{"compound": "(010)-oriented orthorhombic intermetallic Y3Cu2 surface", "space_group": "Cmmm", "method": "r2SCAN meta-GGA", "surface energy per unit area [J m-2]": 1.0}
{"compound": "Hf6FeGa2", "space_group": "P-62m", "method": "r2SCAN meta-GGA", "maximum local magnetic moment [Bohr magnetons]": 1.31, "saturation magnetic polarisation Js [T]": 0.00, "absolute DOS spin polarization at EF [%]": 0.00, "energy of the lowest non-ferromagnetic order relative to the ferromagnetic state [meV per magnetic atom]": -14}
{"compound": "(111)-oriented half-Heusler NbCoSb surface", "method": "r2SCAN meta-GGA", "surface energy per unit area [J m-2]": 1.2}
{"compound": "monoclinic calcium copper germanide Ca2CuGe2", "space_group": "C2/m", "method": "r2SCAN meta-GGA", "incompressibility [GPa]": 61}
{"compound": "tetragonal CuIn2AsS2", "space_group": "I-4m2", "method": "HSE06 with spin-orbit coupling", "theoretical band gap [eV]": 0.7}
{"compound": "monoclinic copper magnesium indium sulfide Cu2MgIn2S5", "space_group": "Cm", "method": "r2SCAN meta-GGA", "calculated density [g/cm³]": 4.18, "ΔE vs. competing phases [meV per atom]": 23, "cohesive energy (E_coh) [eV atom⁻¹]": 3.73}
{"compound": "(011)-oriented alpha'-Sr2SiO4 surface", "space_group": "Pnma", "method": "r2SCAN meta-GGA", "surface energy per unit area [J m-2]": 0.9}
{"compound": "(110)-oriented orthorhombic intermetallic Rb3AuPb4 surface", "space_group": "Pmmn", "method": "r2SCAN meta-GGA", "ionization potential (IP) [eV]": 2.3}
{"compound": "Cs2S2", "space_group": "Immm", "method": "r2SCAN meta-GGA", "incompressibility [GPa]": 13}
{"compound": "tetragonal intermetallic Ba4Cd", "space_group": "I4/mmm", "method": "r2SCAN meta-GGA", "remark": "the magnetic order is undecided", "maximum local magnetic moment [Bohr magnetons]": 0.09, "saturation magnetic polarisation Js [T]": 0.00, "absolute DOS spin polarization at EF [%]": 38}
{"compound": "ScHf5N6", "space_group": "C2/m", "method": "r2SCAN meta-GGA", "mean atomic volume [A^3/atom]": 12}
{"compound": "monoclinic RbSbO2", "space_group": "C2/c", "method": "r2SCAN meta-GGA", "E_f [eV atom⁻¹]": -1.6}
{"compound": "hcp Fe", "space_group": "P63/mmc", "system": "no spin", "method": "r2SCAN meta-GGA", "calculated density [g/cm³]": 9.40, "cohesive energy (E_coh) [eV atom⁻¹]": 4.01, "total density of states (TDOS) at EF [per eV per atom]": 1.136, "experiment": "Fe (Im-3m): density 7.87 g/cm³ (at STP), cohesive energy 4.28 eV per atom (0 K)"}
{"compound": "orthorhombic rubidium lithium oxide RbLiO", "space_group": "Pnma", "method": "HSE06 hybrid DFT", "theoretical band gap [eV]": 3.8}
{"compound": "famatinite Cu3SbS4", "space_group": "I-42m", "method": "HSE06 hybrid DFT", "Young's modulus E [GPa]": 81.2, "rigidity modulus [GPa]": 31, "incompressibility [GPa]": 70}
{"compound": "orthorhombic lanthanum manganese silicide LaMnSi2", "space_group": "Cmcm", "method": "r2SCAN meta-GGA", "incompressibility [GPa]": 85}